First-principles data

rock salt HfC (Fm-3m) ((001)-plane biaxial strain: -2.4%, cell clamped out of plane) was studied in PET-OMat-S (machine-learned potential), where its lowest zone-centre optic mode frequency (negative when imaginary) equals 372.6 1/cm.

Ga2AlN3 (R3) was studied in PBE, where its lowest zone-centre optic mode frequency (negative when imaginary) equals 152.9 1/cm, its ⟨ε∞⟩ equals 5.434, its orientationally averaged refractive index in the long-wavelength limit equals 2.331 and its Δn (ne − no) equals 0.038.